Calculated properties

Within rev-vdW-DF2, the reaction Al(CH3CH(CH2)CH3)(EtCp)* → Al(CH3CH(CH2)CH3)* + (EtCp)* on Al-terminated NiAl(100) (remark: this method missed its lab check; an adsorbate's ring lies on the surface, and has nearly left its metal; no saddle, as the path falls straight to the products) is found to have an activation energy along the proposed path, from the adsorbed reactant of 0.14 eV.